{"compound": "CaF2(111)", "system": "reaction Ca(HCOO)2* → Ca vacancy + Ca(HCOO)2(g) at a top Ca atom (originally bonded to 7 F), 1.52 nm² cell", "method": "rev-vdW-DF2//r2SCAN+rVV10", "remark": "not checked against measurements", "desorption energy (E_des) of the etch product [eV]": 4.89}
{"compound": "GaAlSb₂", "space_group": "P4̄m2", "system": "H interstitial defect (Hᵢ), alloy with ordered site occupancies", "method": "DD-RSH-CAM", "nearest-neighbor H-Sb distance (charge state +1) [Å]": 1.74, "nearest-neighbor H-Al distance (charge state -1) [Å]": 1.82}
{"compound": "amorphous Ga-Zn-O with Ga:Zn = 1:5", "system": "O atom (neighbours Ga at 1.87 Å (which has 4 O), Zn at 2.00 Å (4 O), Zn at 2.06 Å (3 O), Zn at 2.08 Å (4 O)), no defects, quench #1, broadening = 1 eV, energy calibrated to expt. ZnO peak", "method": "r2SCAN with a full core hole", "remark": "not checked against measurements; a learned potential made the glass", "maximum cross section σ_max of the sole O K-edge absorption peak [Mb]": 1.18}
{"compound": "the reaction Si2H6* → 2 SiH3* on Si-terminated tetragonal MoSi2(112) precovered with 5.6 I per nm²", "system": "1.24 nm² cell", "method": "harmonic transition-state theory on rev-vdW-DF2", "remark": "this method missed its lab check on clean surfaces' barriers; the surface itself rearranges; the barrier may be far too high, as the path may not begin at the reactant's lowest pose; the layer rearranges into a higher form than its reference, and a lower one may exist; the search may have missed a lower arrangement of the layer", "lg(k_fwd/s⁻¹) at 200 °C": -6.9, "lg(k_fwd/s⁻¹) at 300 °C": -3.8, "lg(k_fwd/s⁻¹) at 400 °C": -1.6, "log₁₀(k_−1/s⁻¹), reverse step, per site with θ = 1 for each reacting adsorbate, T = 300 °C": -0.7}
{"compound": "amorphous In-Ga-O with In:Ga = 3:1", "system": "Ga atom (bonded to 4 O at 1.82 to 1.88 Å), melt-quench model no. 6, without defects", "method": "HSE06 on r2SCAN geometries", "remark": "such values missed their lab check; a learned potential made the glass", "NQCC C_Q for Ga-71 [MHz]": 12.2}
{"compound": "clean c-TaN(100) with a distorted structure", "system": "C atom (bonded to 3 H and N; one of 6 alike) of intact adsorbed ZrCp(NMe2)3, adsorption density 0.65 nm⁻²", "method": "RPBE ΔSCF on r2SCAN+rVV10 geometries", "remark": "not checked against measurements; the thin slab distorts; the surface is metastable, as it has a lower form; the slab is probably too thin, so it may be 0.4 eV off", "C 1s XPS chemical shift vs. C bonded to 3 H and N in gas-phase CpZr[N(CH3)2]3 (adsorbate-free surface work function added) [eV]": -1.53}
{"compound": "OH-terminated AlN(0001) with H₂O replacing OH on one in four of the top Al atoms", "system": "Si atom (bonded to 4 Cl, and to O of the surface) of intact adsorbed SiCl4, adsorption density 1.00 nm⁻²", "method": "r2SCAN+rVV10", "remark": "the slab has an unscreened polarization field; the surface is metastable, as it has a lower form; partly dissociated, with a bond stretched by over 18%; a bond of the surface opens", "minimum bond distance r_min(Si–Cl) [Å]": 2.09, "longest Si–Cl bond [Å]": 2.39, "r(Si_ads–O_surf) [Å]": 1.61, "z − z(top heavy atom of the adsorbate-free surface) [Å]": 1.8}
{"compound": "substitutional Mn at the Σ5(310)[001] symmetric tilt grain boundary in fcc Cu", "system": "areal density of 1 Mn per 0.20 nm² of interface, extension normal to the interface at 0 K, in-plane cell vectors frozen, 40-site bicrystal, minimum width 3.6 Å, interfaces 12 Å apart, strain relative to the Mn-free bicrystal length, tensile stress positive", "method": "RPBE", "remark": "not fully relaxed", "normal traction at 19.5% strain [GPa]": 9.7, "normal traction at 21% strain [GPa]": 10.2}
{"compound": "vacant O site in amorphous In–Al oxide (In:Al = 2:1)", "system": "Fermi level at the conduction band minimum (CBM), statistics over 10 possible electron trap sites", "method": "DD-PBE0", "remark": "a learned potential made the glass; not checked against measurements", "proportion of sites with equilibrium charge state 0 [%]": 70, "proportion of sites with equilibrium charge state +2 [%]": 30}
{"compound": "commensurately strained Al₀.₂₅Ga₀.₇₅N on (0001) GaN", "system": "Ga atom (bonded to 1 H at 1.68 Å and 3 N at 1.91 to 1.93 Å; bonded to the added H; 0.9 Å into the GaN from the interface at the Ga face (0001) of GaN) at an N vacancy with added H (charge 0; 0.9 Å into the GaN from the interface at the Ga face (0001) of GaN) in a stack", "method": "HSE06 ΔSCF", "remark": "atoms' shifts narrowly missed their lab check; one small model of the interface; the alloy is an ordered stand-in", "change in the same atom's Ga 2p binding energy on introducing the defect [eV]": 0.36}
{"compound": "Si–Si bond oxidation by H₂O₂ in the presence of NH₃ in water (SiH(OH)₂-SiH₃ cluster model of Si)", "system": "extra explicit H2O: 3, etchant: 1 M and preassociated, oxidation: multistep", "method": "B3LYP-D4/C-PCM", "remark": "this method missed its lab check", "increase in Gibbs energy at 25 °C across the pair of points setting the barrier in ωB97M-V [kJ mol⁻¹]": 41.1}
{"compound": "reaction SiH₄* → SiH₃* + H* on Si-terminated TaSi₂(101̄2) precovered with 3.9 N(CH₃)₂ per nm²", "system": "simulation cell of 1.53 nm² in the surface plane", "method": "optB88-vdW//rev-vdW-DF2", "remark": "the same calculation in rev-vdW-DF2 missed its lab check on clean surfaces' barriers; the surface itself rearranges; the layer rearranges into a higher form than its reference, and a lower one may exist", "E_a,rev (from separately adsorbed products) [eV]": 0.58}
{"compound": "fluorinated anatase TiO2(101), with 5.2 terminal F and 5.2 bridging F per nm²", "system": "recoil ejection of F from the surface, PKA: outermost F with 1 F–Ti bond to the surface, direction: outward normal, cell: 1.16 nm², temperature: 0 K", "method": "r2SCAN", "remark": "not checked against measurements", "unrelaxed removal energy of neutral F (all atoms fixed) [eV]": 5.56}
{"compound": "reaction HI* → H* + I* on Ru(0001) precovered with 1.9 (MeCp) per nm²", "system": "simulation cell of 1.59 nm² in the surface plane", "method": "rev-vdW-DF2", "remark": "not checked against measurements", "reaction energy with each species adsorbed separately [eV]": -2.42}
{"compound": "a 4-atom Mn cluster on bare wurtzite ZnO(10-10)", "method": "r2SCAN+rVV10", "remark": "this method missed its lab check; reactions weren't searched for, so a lower one may exist", "ΔE (surface-bond-breaking vs lowest-energy intact configuration) [eV]": -0.52}
{"compound": "an adatom of Ge on free-standing monolayer h-BN", "method": "r2SCAN+rVV10 + spin-orbit coupling", "remark": "such values missed their lab check", "(2+/+) defect level above the top of the valence band [eV]": -1.82, "charge-state transition energy E(+2/+1) on the absolute vacuum scale [eV]": -7.86, "(+/0) defect level above the top of the valence band [eV]": 0.67, "charge-state transition energy E(+1/0) on the absolute vacuum scale [eV]": -5.37, "(0/-) defect level above the top of the valence band [eV]": 4.40, "charge-state transition energy E(0/-1) on the absolute vacuum scale [eV]": -1.65}
{"compound": "amorphous oxide with a metal composition of In:Ga:Zn = 4:1:1", "system": "In atom (bonded to 4 O; to 6 O without the defect; 2.56 Å from the defect) at an O vacancy (charge +2; the missing O was bonded to 3 In and 1 Ga; nearest metals Ga at 2.3 Å, In at 2.6 Å, In at 2.6 Å, In at 2.6 Å and Zn at 2.7 Å)", "method": "LAK on r2SCAN geometries", "remark": "such values missed their lab check, which had only other elements; a learned potential made the glass", "¹¹⁵In nuclear quadrupole coupling constant (C_Q) [MHz]": 209}
{"compound": "diffusion of the pair of substitutional Si and a vacancy on Ni sites along the Σ3 (111)[1-10] symmetric tilt grain boundary in CsCl-type NiAl", "method": "PBEsol", "remark": "not checked against measurements; a path might leave an antisite behind; a lower path may exist", "activation energy for migration along [11̄0] [eV]": 2.16, "activation energy for migration along [112̄] [eV]": 2.16}
{"compound": "SrF2(111)", "system": "reaction Sr(CO)* + 2 F* → Sr vacancy + SrF2(CO)(g) at a top Sr atom (originally bonded to 7 F), 1.29 nm² cell", "method": "r2SCAN+rVV10", "remark": "not checked against measurements", "desorption energy (E_des) of the etch product [eV]": 6.67}
{"compound": "β-Si₃N₄(0001) with 6.0 NH₂/nm² and 6.0 NH/nm²", "system": "band of the scissor of NH2 bonded to Si (mixed with the scissor of NH2 bonded to Hf; the lower in wavenumber of 2 such; one mode per cell) at the reacting site before the step N-HfCl(NH2)2* + NH3 → N-Hf(NH2)3* + HCl (earlier: HfCl4 binds at N-H and loses Cl as HCl, then NH3 replaces the grafted group's Cl with NH2, releasing HCl (twice)), lateral cell size 1.5 nm²", "method": "r2SCAN+rVV10", "remark": "such values missed their lab check in r2SCAN+rVV10", "band position (harmonic approximation) [1/cm]": 1530, "harmonic vibrational frequency upon H-to-D isotopic substitution [1/cm]": 1142}
{"compound": "clean Ir(111)", "system": "ordered monolayer of the amine C6H7N (R-NH2 → RNH2*, R = phenyl), molecules packed at 4.49 per nm², 2 to a cell", "method": "rev-vdW-DF2", "remark": "this kind of calculation missed its lab check; not every molecule is bonded to the surface", "d_SAM (top uncoated-surface atom to top adsorbate atom, excl. H) [Å]": 5.9}
{"compound": "Al(CH₃)₂Cl–Br bond-breaking step Al(CH₃)₂BrCl* → Al(CH₃)₂Cl* + Br* on Al-terminated D023-ZrAl₃(110)", "method": "RPBE//rev-vdW-DF2", "remark": "this method puts whole depositions too far uphill", "reaction energy with each species adsorbed separately [eV]": -0.25}
{"compound": "HfZrO4", "space_group": "Pc", "system": "Sb on Hf's site, net spin 1 μB at charge -4 and 0 μB at charge -5", "method": "r2SCAN", "remark": "one charge is never the lowest (negative U); the same atoms are lower as another defect; an unsure charge correction; such energies were too low in their lab check", "vertical excitation energy from the defect level to the CBM, initial charge state -5 [eV]": 1.53}
{"compound": "GaAs(110) surface carrying 0.7 adsorbed oxygen atoms per nm², with no adsorbates beforehand", "system": "removal of one surface atom as Ga(g), lateral cell area of 1.35 nm²", "method": "HSE06//r2SCAN+rVV10", "remark": "not checked against measurements; a rebuilt layer, which a real surface needn't reach; an upper bound", "ΔE_removal at the most favorable site found, with any ligands drawn from the surface [eV]": 4.76}